crystal  system  theory  remark  result
SiO₂/Si₀.₇₅Ge₀.₂₅(110) strained to Si  Si dangling bond (backed by three Si, a centre of the Pb family) near the interface, 0.7 Å into the Si0.75Ge0.25 from interface 2, total charge 0, reaction: Si-H + HF → Si-F + H2  r²SCAN  one path at one site in one model; an end point may not be fully relaxed; not checked against measurements  IS energy vs. isolated neutral passivated site + HF(g) 0.48 eV; E(TS) w.r.t. isolated passivated site (q = 0) + gas-phase HF 1.80 eV; reaction energy ΔE_r with non-interacting reactants and non-interacting products -0.81 eV
Ge dangling bond backed by two O and one Ge near the GeO₂/Ge(001) interface (model 2)  1.1 Å into the amorphous GeO2 from interface 1, total charge 0, reaction: Ge-H + HF → Ge-F + H2  HISS  one path at one site in one model; not checked against measurements  IS energy vs. isolated neutral passivated site + HF(g) -0.13 eV; E(TS) w.r.t. isolated passivated site (q = 0) + gas-phase HF 1.69 eV; energy of the final state with respect to the neutral passivated site alone and a free HF molecule 0.28 eV; reaction energy ΔE_r with non-interacting reactants and non-interacting products -0.33 eV